Simulation summary

Cs2Mg3MoF12 (C2/m); r²SCAN+U; net magnetization: 0.11 μB/atom
AlSnV4 (P4/mmm); r²SCAN; reflectance at 450 nm: 55 %; reflectance at 550 nm: 54 %; reflectance at 633 nm: 53 %; reflectance at 650 nm: 53 %
HfSb (P213); r²SCAN; volume-normalized absorption cross section of a small nanosphere in water (400–700 nm): 11 μm²/μm³; volume-normalized absorption cross section of a small nanosphere in water (700–1350 nm): 5.4 μm²/μm³
BaLaNbO6Sr (P222); r²SCAN; energy above hull (E_hull): 38 meV/atom; atomisation energy per atom: 6.40 eV/atom; crystal density: 5.83 g/cm3